Calculations on 24R-SiC (11-20) with r2SCAN yield a γ_surf of 3.12 J/m². As measured, SiC (phase not stated) has a mean surface energy of 2.8 J/m² (ceramic).
Calculations on ordered K2Te1.5S1.5 (11-2) (P1) with r2SCAN+rVV10 yield a γ_surf of 0.34 J/m².
With Boltzmann equation in PET-MAD, on a structure that the potential relaxed and DFT didn't, we obtain for LiCo4InO8 (F-43m) (temperature: 300) a direction-averaged lattice thermal conductivity at 300 K from the phonon BTE with a machine-learning interatomic potential of 28.16 W/m·K, a largest principal value of the lattice thermal conductivity tensor at 300 K (machine learning interatomic potential, phonon BTE) of 28.16 W/m·K, a smallest eigenvalue of κ_lat (ML potential, phonon BTE, T = 300 K) of 28.16 W/m·K, a ratio of κL along the most conductive direction to that along the least conductive at 300 K (Boltzmann transport, ML interatomic potential) of 1.00, a directionally averaged lattice thermal conductivity κL of the isotopically pure crystal at 300 K from the phonon BTE with an ML potential of 28.31 W/m·K and an average fractional linewidth Γ/ω at T = 300 K from the phonon BTE with an ML potential of 0.44 %.
With PBEsol, we obtain for ScTa4C4 (I4/m) a net magnetization of 0.00 μB per atom.
With r2SCAN, we obtain for NiAlSi (F-43m) a shear modulus of 70 GPa and a Young's modulus of 181 GPa.
Calculations on CaRu2O6 (P-31m) with r2SCAN yield a net magnetization of 0.00 μB per atom.
With r2SCAN, we obtain for CaAl2SiS6 (Cmce) a net magnetization of 0.00 μB per atom.
With r2SCAN+rVV10, we obtain for Cd3Si6As8 (110) (P4332) a γ_surf of 0.82 J/m².